Computed values

* gas-phase reaction Bi(vinyl)3 → Bi(vinyl)2 + vinyl: a collision-limit estimate on ωB97M(2)//PBE0-D3(BJ) (remark: not checked against measurements) log10 of an upper bound on the high-pressure rate constant in s⁻¹ (200 °C) -7.1, log10 of an upper bound on the high-pressure rate constant in s⁻¹ (300 °C) -2.5, log10 of an upper bound on the high-pressure rate constant in s⁻¹ (400 °C) 0.7
* interstitial O in a non-crystalline In-Ga-Zn mixed oxide (In:Ga:Zn = 2:1:2 by moles of metal), at a site where it rests at charge 0 as a peroxide ion, with O bonded to Zn at 1.99 Å, Zn at 2.05 Å, and O bonded to Ga at 2.10 Å, In at 2.24 Å, Zn at 2.25 Å: HSE (remark: a learned potential made the glass; not checked against measurements, and a related check on crystals missed; a single hole may be bound too weakly; one site in one model) transition level below conduction band (0/-1) 0.17 eV, transition level below conduction band (-1/-2) 1.22 eV, transition level above valence band (0/-1) 2.06 eV, transition level above valence band (-1/-2) 1.02 eV
* TiSi in No. 62, vacancy on the Ti sublattice (V<sub>Ti</sub>): GGA-PBEsol (remark: the same calculation in r2SCAN missed its lab check on diffusion in compounds) effective formation energy (stoichiometric crystal at 300 °C) 2.38 eV
* tungstenite (WS<sub>2</sub>) in No. 194, Zn-for-W substitution (Zn<sub>W</sub>): DD-RSH-CAM highest stable charge 0.00 e
* formation of N* and Si* from SiN* on Si-terminated TiSi<sub>2</sub>(111) (Strukturbericht C54): rev-vdW-DF2 N-Si distance in the transition state (breaking bond) 3.43 Å, magnitude of the transition state's imaginary frequency (rigid slab) 66 cm-1, net Bader charge on the adsorbate in the transition state -2.13 e, zero-point correction to the forward barrier -0.02 eV
* gas-phase dissociative electron attachment e⁻ + MoCp2(OMe)2 → MoCp(OMe)2⁻ + Cp: ωB97M-V//ωB97X-D3(BJ) (remark: not checked against measurements) thermochemical threshold energy at 0 K 1.49 eV
* orthorhombic Hf0.5Zr0.5O2 between W(001) electrodes, O atom (bonded to 1 Zr at 1.90 Å and 1 W at 1.91 Å with an angle of 142°; 1.7 Å into the orthorhombic Hf0.5Zr0.5O2 from the electrode's outer plane that the polarization points away from) in a stack: PBEsol ΔSCF on r²SCAN geometries (remark: atoms' shifts narrowly missed their lab check; one small model of the interface; the shift's zero is unsure by a few tenths of an eV) core-level O 1s binding-energy shift (relative to the mean line 3 to 5.5 Å from the metal in the orthorhombic Hf0.5Zr0.5O2) -0.27 eV, initial-state part of the O 1s shift (relative to the mean line 3 to 5.5 Å from the metal in the orthorhombic Hf0.5Zr0.5O2) 0.22 eV, final-state (screening) part of the O 1s shift (relative to the mean line 3 to 5.5 Å from the metal in the orthorhombic Hf0.5Zr0.5O2) -0.49 eV
* HF-dosed hydroxylated m-ZrO<sub>2</sub>(-111), 4.5 bridging OH/nm² before dosing and 3.0 HF/nm² adsorbed, surface area of 1.33 nm² per cell: r²SCAN+rVV10 (remark: a rebuilt layer, which a real surface needn't reach; from a provisional projection) mean ICOHP of the intact back bonds to O before the modification (surface Zr bonded to 1 F of the added atoms) -4.25 eV, mean ICOHP of the intact back bonds to O after the modification (surface Zr bonded to 1 F of the added atoms) -3.91 eV
* amorphous In-Zn mixed oxide with a molar In-to-Zn ratio of 1:3, In atom (bonded to 5 O; 3.69 Å from the defect) at an O vacancy (charge 0; the missing O was bonded to 1 In and 3 Zn; nearest metals Zn at 1.7 Å, In at 1.9 Å, Zn at 2.1 Å, Zn at 2.4 Å and Zn at 3.2 Å): HSE06 on r²SCAN geometries (remark: such values missed their lab check, which had only other elements; a learned potential made the glass; it may ionize in a larger cell) quadrupole coupling C_Q of ¹¹⁵In 183 MHz
* acac/Ni(111), 1.32 nm² cell, acac: acetylacetonate: rev-vdW-DF2 work function (3.0 per nm²) 3.58 eV, mean Bader charge per adsorbate (3.0 per nm²) -0.82 e, work function (3.8 per nm²) 3.55 eV, mean Bader charge per adsorbate (3.8 per nm²) -0.71 e, work function (4.5 per nm²) 3.83 eV, mean Bader charge per adsorbate (4.5 per nm²) -0.63 e
* reaction Ir(Cp)* → Ir* + (Cp)* on Ir(211): harmonic transition-state theory on r²SCAN+rVV10//rev-vdW-DF2 (remark: the same calculation in rev-vdW-DF2 missed its lab check on barriers; no saddle, and the path may rise further) log10 of the forward rate constant in s⁻¹ (200 °C) 6.4, log10 of the forward rate constant in s⁻¹ (300 °C) 7.6, log10 of the forward rate constant in s⁻¹ (400 °C) 8.4, log10 of the backward rate constant in s⁻¹ (300 °C, per site at unit coverages) 7.4
* reactant complex of the gas-phase oxidative addition Ir(MeCp) + CH3OH → IrH(CH3O)(MeCp), triplet multiplicity: PBE0-D3(BJ)//ωB97X-D3(BJ) (remark: not checked against measurements; strong spin-orbit coupling is left out) enthalpy at 298 K relative to the separated reactants -98.9 kJ/mol